Computed values

| crystal | space group | case | theory | result |
|---|---|---|---|---|
| AlAs6B5 | P-6m2, no. 187 | - | SevenNet-l3i5+D3(BJ) (machine-learned potential) | bulk modulus 47 GPa |
| Mo4S7Se | Cm, no. 8 | - | r²SCAN | hole mass (harmonic mean over directions) 0.698 m_e |
| GeSc2Se2Te2 | Imm2, no. 44 | -2.4% axial strain in the [001] direction | GGA-PBE | mean electron mass 0.45 electron masses |
| O3SiSn | Pm-3m, no. 221 | - | revPBE | elastic constant C44 203.3 GPa; Poisson's ratio (Hill average) 0.253; longitudinal speed of sound in a polycrystal 7.632 km/s; transverse speed of sound in a polycrystal 4.390 km/s; elastic Debye temperature 664.0 K |
| G-phase Al16Co7Zr6 | - | - | PET-MAD-S 1.6 (machine-learned potential) | volume 14.8 Å³ per atom |
| Fe6CoPt | P4/mmm | +0.8% biaxial strain in the (100) plane | PW91 | density of states within about 0.2 eV of the Fermi level 0.634 states/eV per atom; spin polarisation near the Fermi level -37.76 %; largest spin moment on one atom 2.740 μB |
| GeN4Si2 | P2_1/m, no. 11 | (010) biaxial strain, ε = +0.5% | GGA-PBEsol | volume 11.2 Å³ per atom |
| tolbachite (cupric chloride) | C2/m, no. 12 | - | r²SCAN | net moment 0.00 μB per atom |